Computed values

rev-vdW-DF2 predicts that Sn2NF (Pmn21) (-2% uniaxial strain along [100]) has a longest F bond length in the first coordination shell of 2.311 Å and an average strain perpendicular to the loading direction of 0.456 %.